First-principles data

According to DFT-PBEsol, wurtzite AlN alloyed with Gd at 33.3% of the cation sites (σ = 0, monodomain, single SQS configuration, Al₃₂Gd₁₆N₄₈) (remark: the same calculation in r2SCAN+rVV10 missed its lab check) has a piezoelectric charge coefficient (d33) of 17.0 pm/V, a piezoelectric charge coefficient (d31) of -7.7 pm/V, a piezoelectric charge coefficient (d15) of -6.9 pm/V and a film piezoelectric modulus d33,f under substrate clamping, along c of 8.79 pm/V. At the DFT-PBEsol level, La-substituted polar orthorhombic ZrO₂ with La on 12.5% of cation sites and 3.12% of the O sites vacant to compensate it (fully relaxed, one Zr₂₈La₄O₆₂ special quasirandom structure (SQS), single-domain, x_1 along the long axis and x_3 along P, with P referenced to fluorite) (remark: not checked against measurements; the polar phase is strongly distorted; functionals disagree widely) shows a piezoelectric charge coefficient (d33) of -0.5 pm/V and a film piezoelectric modulus d33,f under substrate clamping, along c of -0.88 pm/V. At the DFT (r2SCAN) level, wurtzite-structure Al₀.₆₇Sc₀.₃₃N containing 8.33 at.% magnesium and 8.33 at.% hafnium relative to total cations (σ = 0, monodomain, single SQS configuration, Al₂₄Sc₁₆Hf₄Mg₄N₄₈) (remark: the same calculation in r2SCAN+rVV10 missed its lab check) shows a piezoelectric charge coefficient (d33) of 55.2 pm/V, a piezoelectric charge coefficient (d31) of -18.8 pm/V, a piezoelectric charge coefficient (d15) of -1.7 pm/V and a film piezoelectric modulus d33,f under substrate clamping, along c of 21.55 pm/V. According to hybrid DFT (HSE06), wurtzite-structure AlN containing 8.33 at.% zinc and 8.33 at.% zirconium relative to total cations (σ = 0, monodomain, single SQS configuration, Al₄₀Zn₄Zr₄N₄₈) (remark: the same calculation in r2SCAN+rVV10 missed its lab check) has a piezoelectric charge coefficient (d33) of 7.9 pm/V, a piezoelectric charge coefficient (d31) of -3.1 pm/V, a piezoelectric charge coefficient (d15) of -3.1 pm/V and a film piezoelectric modulus d33,f under substrate clamping, along c of 5.58 pm/V. According to DFT (r2SCAN), wurtzite Al0.75Sc0.25N with Zn on 2.08% of the cation sites and Hf on 2.08% of the cation sites (stress-free, one quasi-random Al34Sc12HfZnN48 cell, single domain) (remark: the same calculation in r2SCAN+rVV10 missed its lab check) has a piezoelectric charge coefficient (d33) of 14.1 pm/V, a piezoelectric charge coefficient (d31) of -5.3 pm/V, a piezoelectric charge coefficient (d15) of -2.6 pm/V and a film piezoelectric modulus d33,f under substrate clamping, along c of 8.68 pm/V. According to hybrid DFT (HSE06), polar orthorhombic (Pca21) ZrO2 with Gd on 6.25% of the cation sites, Ga on 6.25% of the cation sites and compensating vacancies on 3.12% of the O sites (stress-free, one quasi-random Zr28Gd2Ga2O62 cell, single domain, axis 1 the long one and 3 along the polarization as counted from fluorite) (remark: not checked against measurements; uncertain, as one strain is very soft; functionals disagree widely) has a piezoelectric charge coefficient (d33) of 24.3 pm/V. At the DFT (LDA) level, wurtzite-structure Al₀.₆₇Sc₀.₃₃N containing 4.17 at.% zinc and 4.17 at.% hafnium relative to total cations (σ = 0, monodomain, single SQS configuration, Al₂₈Sc₁₆Hf₂Zn₂N₄₈) (remark: the same calculation in r2SCAN+rVV10 missed its lab check) shows a piezoelectric charge coefficient (d33) of 50.9 pm/V, a piezoelectric charge coefficient (d31) of -17.9 pm/V, a piezoelectric charge coefficient (d15) of -2.5 pm/V and a film piezoelectric modulus d33,f under substrate clamping, along c of 19.36 pm/V. At the hybrid DFT (HSE06) level, wurtzite-structure AlN containing 4.17 at.% magnesium and 4.17 at.% zirconium relative to total cations (σ = 0, monodomain, single SQS configuration, Al₄₄Mg₂Zr₂N₄₈) (remark: the same calculation in r2SCAN+rVV10 missed its lab check) shows a piezoelectric charge coefficient (d33) of 7.1 pm/V, a piezoelectric charge coefficient (d31) of -2.8 pm/V, a piezoelectric charge coefficient (d15) of -2.8 pm/V and a film piezoelectric modulus d33,f under substrate clamping, along c of 5.18 pm/V. At the DFT-PBEsol level, polar orthorhombic (Pca21) HfO2 with Y on 6.25% of the cation sites and F on 3.12% of the anion sites (stress-free, one quasi-random Hf30Y2O62F2 cell, single domain, axis 1 the long one and 3 along the polarization as counted from fluorite) (remark: not checked against measurements) shows a piezoelectric charge coefficient (d33) of -2.0 pm/V, a piezoelectric charge coefficient (d31) of -2.6 pm/V, a piezoelectric charge coefficient (d32) of -1.9 pm/V, a piezoelectric charge coefficient (d15) of -2.7 pm/V, a piezoelectric charge coefficient (d24) of 7.4 pm/V and a film piezoelectric modulus d33,f under substrate clamping, along c of -3.41 pm/V. At the DFT-PBEsol level, polar orthorhombic (Pca21) Hf0.5Zr0.5O2 with Ce on 25% of the cation sites (stress-free, one quasi-random Hf12Zr12Ce8O64 cell, single domain, axis 1 the long one and 3 along the polarization as counted from fluorite) (remark: not checked against measurements; functionals disagree widely) shows a piezoelectric charge coefficient (d33) of -1.8 pm/V and a film piezoelectric modulus d33,f under substrate clamping, along c of -2.29 pm/V. At the r²SCAN+rVV10 level, wurtzite Ga₀.₇₅Sc₀.₂₅N alloyed with Gd at 2.08% of the cation sites (σ = 0, monodomain, single SQS configuration, Ga₃₅Sc₁₂GdN₄₈) (remark: this method missed its lab check) shows a piezoelectric charge coefficient (d33) of 9.7 pm/V, a piezoelectric charge coefficient (d31) of -3.9 pm/V, a piezoelectric charge coefficient (d15) of -3.8 pm/V and a film piezoelectric modulus d33,f under substrate clamping, along c of 6.09 pm/V. At the DFT (r2SCAN) level, wurtzite-structure GaN containing 12.5 at.% strontium and 12.5 at.% germanium relative to total cations (σ = 0, monodomain, single SQS configuration, Ga₃₆Sr₆Ge₆N₄₈) (remark: the same calculation in r2SCAN+rVV10 missed its lab check) shows a piezoelectric charge coefficient (d33) of 3.1 pm/V, a piezoelectric charge coefficient (d31) of -1.5 pm/V, a piezoelectric charge coefficient (d15) of -4.0 pm/V and a film piezoelectric modulus d33,f under substrate clamping, along c of 2.16 pm/V. At the DFT (LDA) level, polar orthorhombic (Pca21) ZrO2 with Bi on 6.25% of the cation sites and compensating vacancies on 1.56% of the O sites (stress-free, one quasi-random Zr30Bi2O63 cell, single domain, axis 1 the long one and 3 along the polarization as counted from fluorite) (remark: not checked against measurements) shows a piezoelectric charge coefficient (d33) of -3.2 pm/V, a piezoelectric charge coefficient (d31) of -1.1 pm/V, a piezoelectric charge coefficient (d32) of -3.3 pm/V, a piezoelectric charge coefficient (d15) of -2.5 pm/V, a piezoelectric charge coefficient (d24) of 9.1 pm/V and a film piezoelectric modulus d33,f under substrate clamping, along c of -4.72 pm/V. According to DFT (LDA), Ge- and Ti-codoped o-Hf₀.₅Zr₀.₅O₂ (Pca2₁), Ge at 3.12% and Ti at 3.12% of the cation sublattice (fully relaxed, one Hf₁₅Zr₁₅GeTiO₆₄ special quasirandom structure (SQS), single-domain, x_1 along the long axis and x_3 along P, with P referenced to fluorite) (remark: not checked against measurements) has a piezoelectric charge coefficient (d33) of -2.9 pm/V, a piezoelectric charge coefficient (d31) of -3.0 pm/V, a piezoelectric charge coefficient (d32) of -2.4 pm/V, a piezoelectric charge coefficient (d15) of -3.6 pm/V, a piezoelectric charge coefficient (d24) of 10.2 pm/V and a film piezoelectric modulus d33,f under substrate clamping, along c of -4.62 pm/V. According to DFT (LDA), In-doped wurtzite AlN (16.7% of cations replaced), dopants in full columns along [0001] (fully relaxed Al₄₀In₈N₄₈ supercell, single-domain) (remark: the same calculation in r2SCAN+rVV10 missed its lab check) has a piezoelectric charge coefficient (d33) of 5.9 pm/V, a piezoelectric charge coefficient (d31) of -2.6 pm/V, a piezoelectric charge coefficient (d15) of -3.9 pm/V and a film piezoelectric modulus d33,f under substrate clamping, along c of 4.28 pm/V. According to DFT (LDA), wurtzite ZnO with Al on 8.33% of the cation sites and compensating vacancies on 4.17% of the cation sites (stress-free, one quasi-random Zn42Al4O48 cell, single domain) (remark: the same calculation in r2SCAN+rVV10 missed its lab check) has a piezoelectric charge coefficient (d33) of 12.3 pm/V, a piezoelectric charge coefficient (d31) of -6.0 pm/V, a piezoelectric charge coefficient (d15) of -13.4 pm/V and a film piezoelectric modulus d33,f under substrate clamping, along c of 6.17 pm/V.